Simulation summary

Task: estimate the vdW-DF2 result for Ru(0001) with adsorbed C2H4 and no other surface species or termination layer (non-dissociative adsorption, θ = 0.99 nm⁻²).
Answer: shortest bond from adsorbate C to surface Ru 2.34 Å